formula; symmetry; system; theory; result
ordered MoSe0.5Te1.5; No. 10; ultrathin sheet, 1-layer-thick film; r2SCAN+rVV10; "mean distance to the nearest neighbour 2.625 Å; height between the outermost atoms 3.668 Å; lattice constant a 3.478 Å; lattice constant b 6.020 Å"
(11-20) InGaAlAs3 surface; No. 156; 8.2 Å thick film; HSE06 hybrid DFT; "mean distance to the nearest neighbour 2.467 Å; distance between the film's outermost nuclei 7.053 Å; shortest distance between two atoms 2.423 Å"
(110) Heusler-type Mn3Si surface; -; 7.9 Å thick film; DFT (PBEsol); "mean distance to the nearest neighbour 2.383 Å; distance between the film's outermost nuclei 6.050 Å; shortest distance between two atoms 2.354 Å"
BaCa2Br6; P-31m; (11-20) surface, 14.7 Å film; HSE06 hybrid DFT; "mean distance to the nearest neighbour 2.897 Å; distance between the film's outermost nuclei 13.78 Å; shortest distance between two atoms 2.800 Å"
(11-20) YScSe2 surface; No. 160; 9.6 Å thick film; r2SCAN meta-GGA; "mean distance to the nearest neighbour 2.677 Å; distance between the film's outermost nuclei 8.129 Å; shortest distance between two atoms 2.540 Å"
(100) PtAuCuIn surface; No. 119; 6.0 Å thick film; r2SCAN meta-GGA; "mean distance to the nearest neighbour 2.705 Å; distance between the film's outermost nuclei 4.749 Å; shortest distance between two atoms 2.627 Å"
(100) Pd8Al2Sb surface; No. 12; 13.2 Å thick film; r2SCAN meta-GGA; "mean distance to the nearest neighbour 2.529 Å; distance between the film's outermost nuclei 11.71 Å; shortest distance between two atoms 2.471 Å"
(100) PtNi8 surface; No. 139; 15.0 Å thick film; DFT (PBEsol); "mean distance to the nearest neighbour 2.416 Å; distance between the film's outermost nuclei 13.52 Å; shortest distance between two atoms 2.336 Å"
(010) Ca3Ga4Al2 surface; No. 12; 4.4 Å thick film; r2SCAN meta-GGA; "mean distance to the nearest neighbour 2.733 Å; distance between the film's outermost nuclei 3.202 Å; shortest distance between two atoms 2.475 Å"
Pd3Cu; Pm-3m; (311) surface, 11.5 Å film; r2SCAN meta-GGA; "mean distance to the nearest neighbour 2.636 Å; distance between the film's outermost nuclei 10.32 Å; shortest distance between two atoms 2.571 Å"
(001) ZrTiN surface; No. 12; 9.9 Å thick film; r2SCAN meta-GGA; "mean distance to the nearest neighbour 2.117 Å; distance between the film's outermost nuclei 7.564 Å; shortest distance between two atoms 2.028 Å"
SrMgAg; -; thin (100)-oriented layer, ≈8-Å-thick layer with the outermost Ag substituted by Pt, indices in the ordered crystal's lattice basis; DFT (PBEsol); "mean distance to the nearest neighbour 2.787 Å; height between the outermost atoms 7.100 Å; distance from a replaced site to the nearest atom of the rest of the film 2.544 Å"
PrSn3; -; thin (111)-oriented layer, ≈8 Å thick, Sn → Pb substitution at the outermost Sn sites; DFT (PBEsol); "mean distance to the nearest neighbour 3.231 Å; height between the outermost atoms 5.763 Å; distance from a replaced site to the nearest atom of the rest of the film 3.305 Å"
(110) MoRhPt surface; No. 107; 9.7 Å thick film; r2SCAN meta-GGA; "mean distance to the nearest neighbour 2.626 Å; distance between the film's outermost nuclei 7.706 Å; shortest distance between two atoms 2.537 Å"
(100) SrPd4Si4 surface; No. 87; 8.3 Å thick film; r2SCAN meta-GGA; "mean distance to the nearest neighbour 2.491 Å; distance between the film's outermost nuclei 7.329 Å; shortest distance between two atoms 2.345 Å"
(100) Ir2PdSi2 surface; No. 127; 14.0 Å thick film; r2SCAN meta-GGA; "mean distance to the nearest neighbour 2.447 Å; distance between the film's outermost nuclei 12.49 Å; shortest distance between two atoms 2.390 Å"
(100) Sc2Se surface; No. 62; 14.4 Å thick film; r2SCAN meta-GGA; "mean distance to the nearest neighbour 2.727 Å; distance between the film's outermost nuclei 13.53 Å; shortest distance between two atoms 2.671 Å"
(010) WAlO4 surface; No. 14; 9.0 Å thick film; r2SCAN meta-GGA; "mean distance to the nearest neighbour 1.843 Å; distance between the film's outermost nuclei 8.792 Å; shortest distance between two atoms 1.798 Å"
(010) SrLaO4 surface; No. 8; 4.1 Å thick film; r2SCAN meta-GGA; "mean distance to the nearest neighbour 1.947 Å; distance between the film's outermost nuclei 2.130 Å; shortest distance between two atoms 1.360 Å"
(010) Sc2InN3 surface; No. 59; 6.8 Å thick film; HSE06 hybrid DFT; "mean distance to the nearest neighbour 2.219 Å; distance between the film's outermost nuclei 4.612 Å; shortest distance between two atoms 2.180 Å"
(010) GdRu2B2 surface; No. 70; 4.4 Å thick film; DFT (PBEsol); "mean distance to the nearest neighbour 2.110 Å; distance between the film's outermost nuclei 2.736 Å; shortest distance between two atoms 1.963 Å"
Nb3SiN; Cmcm; (110) surface, 12.5 Å film; r2SCAN meta-GGA; "mean distance to the nearest neighbour 2.211 Å; distance between the film's outermost nuclei 11.59 Å; shortest distance between two atoms 2.040 Å"
MoTe2; No. 186; ultrathin sheet, 1-layer-thick film; r2SCAN+rVV10; "mean distance to the nearest neighbour 2.719 Å; height between the outermost atoms 3.588 Å; lattice constant a 3.539 Å"
(100) Ca2MoO5 surface; No. 5; 4.3 Å thick film; HSE06 hybrid DFT; "mean distance to the nearest neighbour 1.910 Å; distance between the film's outermost nuclei 3.415 Å; shortest distance between two atoms 1.706 Å"
(010) ordered Mg0.25Cd0.75Te surface; No. 8; 4.6 Å thick film; HSE06 hybrid DFT; "mean distance to the nearest neighbour 2.747 Å; distance between the film's outermost nuclei 2.855 Å; shortest distance between two atoms 2.728 Å"
CsTlCu2Cl4; I222; (010) surface, 11.9 Å film; HSE06 hybrid DFT; "mean distance to the nearest neighbour 2.421 Å; distance between the film's outermost nuclei 10.53 Å; shortest distance between two atoms 2.109 Å"
CaBi; P63/mmc; (10-10) surface, 16.8 Å film; r2SCAN meta-GGA; "mean distance to the nearest neighbour 3.241 Å; distance between the film's outermost nuclei 14.82 Å; shortest distance between two atoms 3.149 Å"
(11-20) Mg2Pd3Sb surface; No. 164; 9.1 Å thick film; r2SCAN meta-GGA; "mean distance to the nearest neighbour 2.681 Å; distance between the film's outermost nuclei 7.085 Å; shortest distance between two atoms 2.609 Å"
(101) Zr3Mn2Zn surface; No. 123; 6.0 Å thick film; DFT (PBEsol); "mean distance to the nearest neighbour 2.652 Å; distance between the film's outermost nuclei 4.998 Å; shortest distance between two atoms 2.537 Å"
(010) Al2Si2O7 surface; No. 12; 8.1 Å thick film; HSE06 hybrid DFT; "mean distance to the nearest neighbour 1.660 Å; distance between the film's outermost nuclei 6.883 Å; shortest distance between two atoms 1.607 Å"
(110) LaInPo2 surface; No. 38; 9.7 Å thick film; HSE06 hybrid DFT; "mean distance to the nearest neighbour 3.094 Å; distance between the film's outermost nuclei 8.350 Å; shortest distance between two atoms 2.938 Å"
(010) Mg2ScSn3 surface; No. 65; 7.1 Å thick film; r2SCAN meta-GGA; "mean distance to the nearest neighbour 3.089 Å; distance between the film's outermost nuclei 4.798 Å; shortest distance between two atoms 3.089 Å"